Formula & Theory & d(Mo–N) at the transition state for the bond being cleaved [Å] & Absolute value of the transition-state imaginary frequency, frozen slab [cm^-1] & net adsorbate charge at the transition state from Bader analysis [e] & ZPE difference between transition state and initial state [eV] \\
\hline
reaction Mo(N(CH3)2)3* → Mo(N(CH3)2)2* + N(CH3)2* on Mo(321) & rev-vdW-DF2 & 2.71 & 57 & -0.92 & -0.03 \\
reaction Mo(N(CH3)2)2N* → Mo(N(CH3)2)N* + N(CH3)2* on Mo/N-terminated β-Mo2N(001) & rev-vdW-DF2 & 2.69 & 171 & -1.09 & -0.09 \\